Calculated properties

CH3C(CH2)(CH3)N* dissociation to CH3C(CH2)CH3* + N* at the (110) surface of tungsten; rev-vdW-DF2; C-N separation at the saddle point for the dissociating bond 1.98 Å; TS imaginary mode frequency with a frozen slab (absolute value) 385 cm^-1; Bader charge on the adsorbate in the transition state (net) -1.40 e; ZPVE correction to the forward barrier height -0.09 eV
scission of surface-bound CNH into surface-bound NH and a carbon adatom on Ru(10-11); rev-vdW-DF2; C-N separation at the saddle point for the dissociating bond 1.77 Å; TS imaginary mode frequency with a frozen slab (absolute value) 529 cm^-1; Bader charge on the adsorbate in the transition state (net) -1.07 e; ZPVE correction to the forward barrier height -0.05 eV
the reaction CH3NCH* → CH3N* + CH* on Mo(110); rev-vdW-DF2; C-N separation at the saddle point for the dissociating bond 1.96 Å; TS imaginary mode frequency with a frozen slab (absolute value) 428 cm^-1; Bader charge on the adsorbate in the transition state (net) -1.32 e; ZPVE correction to the forward barrier height -0.07 eV
dissociation step *CNH → *NH + *C on the Si-terminated (111) facet of CoSi2; rev-vdW-DF2 (remark: the surface itself rearranges); C-N separation at the saddle point for the dissociating bond 2.16 Å; TS imaginary mode frequency with a frozen slab (absolute value) 318 cm^-1; Bader charge on the adsorbate in the transition state (net) -2.57 e; ZPVE correction to the forward barrier height 0.00 eV
surface reaction CH3N(CH3)CH2CHN(CH2)CH2_ads → CH2CHN(CH2)CH2_ads + N(CH3)2_ads on NiSi2(111), Si termination; rev-vdW-DF2; C-N separation at the saddle point for the dissociating bond 2.14 Å; TS imaginary mode frequency with a frozen slab (absolute value) 378 cm^-1; Bader charge on the adsorbate in the transition state (net) -1.45 e; ZPVE correction to the forward barrier height -0.08 eV
the reaction CH2NH2* → CH2* + NH2* on Al/Co-terminated CoAl(110); rev-vdW-DF2; C-N separation at the saddle point for the dissociating bond 2.19 Å; TS imaginary mode frequency with a frozen slab (absolute value) 291 cm^-1; Bader charge on the adsorbate in the transition state (net) -1.01 e; ZPVE correction to the forward barrier height -0.14 eV
the reaction CH3C(O)N* → CH3CO* + N* on Co(0001); rev-vdW-DF2; C-N separation at the saddle point for the dissociating bond 1.90 Å; TS imaginary mode frequency with a frozen slab (absolute value) 373 cm^-1; Bader charge on the adsorbate in the transition state (net) -1.06 e; ZPVE correction to the forward barrier height -0.06 eV
bond scission in CH3NH* giving CH3* and NH* on C49-TiSi2(021) terminated by Si atoms (lattice constants a < c < b); rev-vdW-DF2; C-N separation at the saddle point for the dissociating bond 2.04 Å; TS imaginary mode frequency with a frozen slab (absolute value) 647 cm^-1; Bader charge on the adsorbate in the transition state (net) -1.02 e; ZPVE correction to the forward barrier height -0.16 eV
CH3NH2(a) → CH3(a) + NH2(a), RhAl(110), Al/Rh termination; rev-vdW-DF2; C-N separation at the saddle point for the dissociating bond 2.12 Å; TS imaginary mode frequency with a frozen slab (absolute value) 516 cm^-1; Bader charge on the adsorbate in the transition state (net) -0.51 e; ZPVE correction to the forward barrier height -0.22 eV
elementary step CHNH2* → NH2* + CH* on the Ru/Si-terminated (110) surface of RuSi in the CsCl structure type; rev-vdW-DF2; C-N separation at the saddle point for the dissociating bond 2.08 Å; TS imaginary mode frequency with a frozen slab (absolute value) 435 cm^-1; Bader charge on the adsorbate in the transition state (net) -1.39 e; ZPVE correction to the forward barrier height -0.09 eV
the reaction CH3NH* → CH3* + NH* on Mo/N-terminated β-Mo2N(001); rev-vdW-DF2; C-N separation at the saddle point for the dissociating bond 1.98 Å; TS imaginary mode frequency with a frozen slab (absolute value) 649 cm^-1; Bader charge on the adsorbate in the transition state (net) -0.74 e; ZPVE correction to the forward barrier height -0.14 eV
the reaction CH3NH* → CH3* + NH* on Ni/Si-terminated NiSi(010) (axes b < a < c); rev-vdW-DF2; C-N separation at the saddle point for the dissociating bond 2.10 Å; TS imaginary mode frequency with a frozen slab (absolute value) 540 cm^-1; Bader charge on the adsorbate in the transition state (net) -1.19 e; ZPVE correction to the forward barrier height -0.16 eV
the reaction CCN* → C2* + N* on Si-terminated TaSi2(10-12); rev-vdW-DF2; C-N separation at the saddle point for the dissociating bond 1.83 Å; TS imaginary mode frequency with a frozen slab (absolute value) 465 cm^-1; Bader charge on the adsorbate in the transition state (net) -3.44 e; ZPVE correction to the forward barrier height -0.07 eV